Formula	Space group	System	Method	Remark	Result
LuCd2	P6/mmm	r2SCAN structure	PBEsol + Boltzmann transport with a constant relaxation time	the same calculation in r2SCAN missed its lab check on Hall coefficients for a constant mean free path; the lattice has imaginary phonons at 295 K in one or more functionals; the mean Hall coefficient's sign depends on the scattering that is assumed	ordinary Hall coefficient R0 at 295 K in a weak field parallel to a (negative for electron-like carriers) -1.03 ×10⁻¹⁰ m³/C; low-field ordinary Hall coeff. (295 K, B ∥ c, n-type negative) 2.70 ×10⁻¹⁰ m³/C; direction-averaged ordinary low-field Hall coefficient RH at 295 K (negative for electrons) 0.214 ×10⁻¹⁰ m³/C
substitutional F at the O site in a-InGaZnO with In:Ga:Zn = 2:2:1	-	at an O site originally bonded to Ga at 1.86 Å, In at 2.09 Å, In at 2.23 Å	HISS	a learned potential made the glass; not checked against measurements; one site in one model	(+1/−1) thermodynamic transition level below the conduction band edge -0.46 eV
isolated Sr⁰–Te⁰ atom pair	-	lowest electronic state found, head-on collision, by centre-of-mass energy	scalar-relativistic MP2	not checked against measurements	minimum internuclear distance at a collision energy of 1 eV 2.185 Å; minimum internuclear distance at a collision energy of 3 eV 2.082 Å; minimum internuclear distance at a collision energy of 10 eV 1.871 Å; minimum internuclear distance at a collision energy of 30 eV 1.579 Å; minimum internuclear distance at a collision energy of 100 eV 1.247 Å; minimum internuclear distance at a collision energy of 300 eV 0.956 Å
α-cristobalite SiO2(101) with 4.9 single silanols per nm²	-	Cl atom (bonded to Ge; accepting an H bond from O; one of 2 alike) of intact adsorbed GeCl2, coverage 0.61 per nm²	HSE06 ΔSCF on r2SCAN+rVV10 geometries	its lab check passed, but had no case like this	Cl 2p3/2 XPS binding energy referred to the vacuum level of the surface before adsorption and calibrated to a single measured peak 204.56 eV
YPtSn	Pnma	r2SCAN structure, axes b < a < c	LAK + Boltzmann transport with a constant mean free path	not checked against measurements	three-axis average of the transverse orbital MR at a field-mean free path product of 100 T nm 2.4 %; three-axis average of the transverse orbital MR at a field-mean free path product of 1000 T nm 52 %; longitudinal orbital magnetoresistance Δρ/ρ at Bℓ = 100 T nm, averaged over three axes 1.5 %; longitudinal orbital magnetoresistance Δρ/ρ at Bℓ = 1000 T nm, averaged over three axes 27 %
HF* + O* → OH* + F* on Ir(211)	-	-	optB88-vdW//rev-vdW-DF2	the same calculation in rev-vdW-DF2 missed its lab check	activation energy relative to the separately adsorbed reactants 0.04 eV
adsorbate-free Cu2O(111)	-	ordered monolayer of the thiol C11H25NS (R-SH → RS* + H*, R = 11-aminoundecyl, H* on a surface anion), 4.84 molecules per nm², 3 per cell	BEEF-vdW on rev-vdW-DF2 geometries	not checked against measurements; a non-stoichiometric surface may be more stable; the molecules pull a cation off the surface, and may etch it	ΔE_rxn per molecule (vs uncoated surface + gas, negative if favourable) -2.19 eV
Al5W	P6322	0.2 at.% excess Al	PBEsol + transition-state theory with r2SCAN vibrations	the same calculation in r2SCAN missed its lab check on diffusion in compounds; a lower path may exist	Arrhenius activation energy of the c-axis mass-transport diffusion coefficient of W (not the tracer coefficient) at 300 °C 4.99 eV; log₁₀(Dc / cm² s⁻¹) for net W transport at 100 °C (non-tracer) -69.4; log₁₀(Dc / cm² s⁻¹) for net W transport at 300 °C (non-tracer) -45.9; log₁₀(Dc / cm² s⁻¹) for net W transport at 400 °C (non-tracer) -39.4